Computed values

MEAM (force field) run on Pd4Ni (I4/mmm), +2% uniaxial strain along [110] (remark: without LO-TO splitting) finished: highest optical phonon frequency at Γ = 228 1/cm
PET-OMat-S (machine-learned potential) run on rock-salt lead monoselenide (Fm-3m), +1.8% shear strain between [001] and [110] (remark: without LO-TO splitting) finished: highest optical phonon frequency at Γ = 31 1/cm [observed: unstrained PbSe (Fm-3m): zone-centre TO phonon 44 cm⁻¹ (300 K)]
N12 run on SrPdF6 (R-3) (remark: without LO-TO splitting) finished: highest optical phonon frequency at Γ = 579 1/cm
PET-OMAD-S (machine-learned potential) run on RuRhPtAl3 (Amm2), +3% biaxial strain in the (001) plane, other dimensions held (remark: without LO-TO splitting) finished: highest optical phonon frequency at Γ = 325 1/cm
HSE06 run on MgYAlSn2 (P3m1) (remark: without LO-TO splitting) finished: highest optical phonon frequency at Γ = 258 1/cm
LDA run on Sr2CaO3 (P-3m1) (remark: without LO-TO splitting) finished: highest optical phonon frequency at Γ = 481 1/cm
MACE-MPA-0 (machine-learned potential) run on BeCa3O4 (I-42m) (remark: doubtful: it relaxed to a cell whose proportions differ from the given one's by over 8%; without LO-TO splitting) finished: highest optical phonon frequency at Γ = 572 1/cm
PET-OMat-S (machine-learned potential) run on Ba2CrSbO6 (Fm-3m) (remark: without LO-TO splitting) finished: highest optical phonon frequency at Γ = 711 1/cm
MACE-MPA-0 (machine-learned potential) run on Ga3AlPAs3 (R3m), at 2 GPa (remark: without LO-TO splitting) finished: highest optical phonon frequency at Γ = 355 1/cm
r²SCAN run on Li4CuNBrCl (Imm2), -0.5% biaxial strain in the (010) plane (remark: without LO-TO splitting) finished: highest optical phonon frequency at Γ = 785 1/cm
r²SCAN run on Ga3Al5As4P4 (R3m) (remark: without LO-TO splitting) finished: highest optical phonon frequency at Γ = 469 1/cm
PBEsol run on Tl2HgSiSe4 (I-42m), +3.6% shear strain between [110] and [001] (remark: without LO-TO splitting) finished: highest optical phonon frequency at Γ = 386 1/cm
r²SCAN run on BaGeAs2O8 (C2/m), -3% biaxial strain in the (001) plane (remark: without LO-TO splitting) finished: highest optical phonon frequency at Γ = 957 1/cm
HSE06 run on RuSi2 (I4/mcm) (remark: without LO-TO splitting) finished: highest optical phonon frequency at Γ = 443 1/cm
r²SCAN run on potassium auride (Fm-3m) (remark: without LO-TO splitting) finished: highest optical phonon frequency at Γ = 101 1/cm
PBEsol run on cubic perovskite BaMoO3, +2.4% biaxial strain in the (001) plane (remark: without LO-TO splitting) finished: highest optical phonon frequency at Γ = 596 1/cm